crystal  case  theory  remark  result
the aqueous cleavage of the Si-O bond of SiF-O at a corner of the prism Si6O9, on the edge between its two triangles, whose other corners bear H (a cluster model of SiO2) by H3PO4  3 further explicit waters, etchant at 1 mol/L, associative path  PBE0-D3(BJ)/SMD//B3LYP-D4  this method missed its lab check; the vibrations don't confirm a saddle  Gibbs energy of the fourth transition state relative to the separated reactants (Si-O breaks, 25 °C) 65.7 kJ/mol
reaction SiF3-OAl(OH)2(H2O) + H2O assisted by H3PO4 (aqueous Si–O cleavage, Al silicate cluster model)  3 additional explicit water molecules, 1 M etchant, associative mechanism  LC-ωPBE-D3(BJ)/SMD//B3LYP-D4  this method missed its lab check; includes the metal's uptake of water; the metal may hold too few waters; forms with a further bridge, which can be much lower, were left out  Gibbs energy of the fourth transition state relative to the separated reactants (Si-O breaks, 25 °C) 8.0 kJ/mol; Gibbs energy of the product complex relative to the separated reactants (25 °C) -36.9 kJ/mol
Si-N bond cleavage in Si(NH2)3-N(SiH3)2 (silicon nitride cluster model) by H2O2 in water, O-O bond of H2O2 retained  3 additional explicit water molecules, 1 M etchant, associative mechanism  ωB97M-V/SMD//B3LYP-D4  this method missed its lab check; no saddle was found, so a constrained structure stands in for it  Gibbs energy of the fourth transition state relative to the separated reactants (Si-N breaks, 25 °C) 58.0 kJ/mol
aqueous-phase reaction of HF2⁻ and NH4⁺ with the silicon cluster model SiHF2-SiH3 that breaks the Si–Si bond  associative mechanism, 3 additional explicit waters, preformed etchant complex at 1 mol/L  DLPNO-CCSD(T)/CBS//B3LYP-D4 plus ωB97M-V/SMD solvation  this method missed its lab check; in ωB97M-V/SMD it lies below a neighboring minimum, so is no barrier from that side  Gibbs energy of the fourth transition state relative to the separated reactants (2 H transfers, 25 °C) 38.2 kJ/mol
aqueous cleavage of the Si-O bond of SiF3-OAl(OH)3⁻ (a cluster model of a silicate of Al) by water (helped by H3PO4)  3 additional explicit water molecules, 1 M etchant, associative mechanism  ωB97M-V/SMD//B3LYP-D4  this method missed its lab check; in ωB97M-V/SMD it lies below a neighboring minimum, so is no barrier from that side; includes the metal's uptake of water; the metal may hold too few waters; forms with a further bridge, which can be much lower, were left out  Gibbs energy of the fourth transition state relative to the separated reactants (H transfer, 25 °C) -6.7 kJ/mol
neutral hydrolysis in water of the Ge–O bond in the Ge silicate cluster model GeF3–OSi(OH)3  associative reaction in pure water with 3 more waters included explicitly  ωB97M-V/SMD//B3LYP-D4  this method missed its lab check; in ωB97M-V/SMD it lies below a neighboring minimum, so is no barrier from that side  Gibbs energy of the fourth transition state relative to the separated reactants (H transfer, 25 °C) -19.1 kJ/mol
aqueous Si(OSiH3)F2-OSiH3 + F⁻ reaction (Si–O cleavage, SiO2 cluster model)  2 additional explicit water molecules, 1 M etchant, associative mechanism  PBE0-D3(BJ)/SMD//B3LYP-D4  this method missed its lab check; in ωB97M-V/SMD it lies below a neighboring minimum, so is no barrier from that side  Gibbs energy of the fourth transition state relative to the separated reactants (Si-O breaks, 25 °C) 33.0 kJ/mol
aqueous-phase Ti–O bond breaking by the HF2⁻ anion in titanium silicate modeled by the Ti(OSiH3)2(OH)-OSiH3 cluster  1 M etchant, 3 more waters treated explicitly, bond from the metal to the incoming group forms first  LC-ωPBE-D3(BJ)/SMD//B3LYP-D4  this method missed its lab check; no saddle was found, so a constrained structure stands in for it; includes the metal's uptake of water; the metal may hold too few waters; forms with a further bridge, which can be much lower, were left out  Gibbs energy of the fourth transition state relative to the separated reactants (Ti-O breaks, 25 °C) 2.5 kJ/mol
the aqueous cleavage of the Si-N bond of SiF3-NHSiH3 (a cluster model of silicon nitride) by acid hydrolysis with H3O⁺  6 further explicit waters, etchant at 1 mol/L, associative path  LC-ωPBE-D3(BJ)/SMD//B3LYP-D4  this method missed its lab check; no saddle was found, so a constrained structure stands in for it  Gibbs energy of the fourth transition state relative to the separated reactants (Si-N breaks, 25 °C) 8.3 kJ/mol
the aqueous cleavage of the Si-N bond of Si(NH2)3-NH2 (a cluster model of silicon nitride) by H3PO4  4 further explicit waters, etchant at 1 mol/L, associative path  PBE0-D3(BJ)/SMD//B3LYP-D4  this method missed its lab check  Gibbs energy of the fourth transition state relative to the separated reactants (Si-O forms, 25 °C) -35.0 kJ/mol; Gibbs energy of the fourth intermediate relative to the separated reactants (adduct, 25 °C) -103.4 kJ/mol; Gibbs energy of the fifth transition state relative to the separated reactants (H transfer, 25 °C) -76.0 kJ/mol; Gibbs energy of the fifth intermediate relative to the separated reactants (adduct, 25 °C) -132.5 kJ/mol; Gibbs energy of the sixth transition state relative to the separated reactants (Si-N breaks, 25 °C) -79.8 kJ/mol; Gibbs energy of the product complex relative to the separated reactants (25 °C) -140.9 kJ/mol
cleavage of the Si–C bond in SiF3-CH2SiH3 (model cluster for SiC or SiCO) by aqueous NH2O⁻  3 additional explicit water molecules, 1 M etchant, associative mechanism  LC-ωPBE-D3(BJ)/SMD//B3LYP-D4  this method missed its lab check  Gibbs energy of the fourth transition state relative to the separated reactants (H transfer, 25 °C) 66.6 kJ/mol; Gibbs energy of the fourth intermediate relative to the separated reactants (adduct, 25 °C) -26.6 kJ/mol; Gibbs energy of the fifth transition state relative to the separated reactants (Si-C breaks and H transfer, 25 °C) 47.3 kJ/mol; Gibbs energy of the product complex relative to the separated reactants (25 °C) -135.1 kJ/mol
Zr-O bond breaking by HF2⁻(aq) in ZrO2 modeled as a Zr(OH)3-OZr(OH)3 cluster  1 further explicit water, 1 mol/L etchant, metal-first pathway (the new group binds the metal first)  PBE0-D3(BJ)/SMD//B3LYP-D4  this method missed its lab check; in ωB97M-V/SMD it lies below a neighboring minimum, so is no barrier from that side; includes the metal's uptake of water; the metal may hold too few waters; with so few waters the separated reactants lie too high, so the etchant seems too reactive; forms with a further bridge, which can be much lower, were left out  Gibbs energy of the fourth transition state relative to the separated reactants (Zr-O breaks, 25 °C) -53.2 kJ/mol
Si–O bond cleavage in Si(OH)2F-OSi(OH)3 (a cluster model of SiO2) by HF in aqueous solution  1 extra explicit H2O, etchant concentration 1 mol/L, stepwise via adduct  PBE0-D3(BJ)/SMD//B3LYP-D4  this method missed its lab check  Gibbs energy of the fourth transition state relative to the separated reactants (Si-O breaks, 25 °C) 39.0 kJ/mol; Gibbs energy of the product complex relative to the separated reactants (25 °C) 10.4 kJ/mol
the aqueous cleavage of the Si-Si bond of SiF3-SiF3 (a cluster model of silicon) by water  3 further explicit waters, in pure water, associative path  ωB97M-V/C-PCM//B3LYP-D4  this method missed its lab check; in ωB97M-V/SMD it lies below a neighboring minimum, so is no barrier from that side  Gibbs energy of the fourth transition state relative to the separated reactants (H transfer, 25 °C) 5.1 kJ/mol
the aqueous cleavage of the Si-N bond of SiF3-NHSiH3 (a cluster model of silicon nitride) by F⁻  2 further explicit waters, etchant at 1 mol/L, associative path  DLPNO-CCSD(T)/CBS//B3LYP-D4 plus ωB97M-V/SMD solvation  this method missed its lab check  Gibbs energy of the fourth transition state relative to the separated reactants (Si-N breaks, 25 °C) -46.8 kJ/mol; Gibbs energy of the product complex relative to the separated reactants (25 °C) -65.4 kJ/mol
acetic acid-aided breaking of the Si-N bond in SiF3-N(SiH3)2, a cluster representing silicon nitride, by water in aqueous solution  3 additional explicit water molecules, 1 M etchant, associative mechanism  LC-ωPBE-D3(BJ)/SMD//B3LYP-D4  this method missed its lab check  Gibbs energy of the fourth transition state relative to the separated reactants (Si-N breaks, 25 °C) 12.9 kJ/mol; Gibbs energy of the product complex relative to the separated reactants (25 °C) -17.7 kJ/mol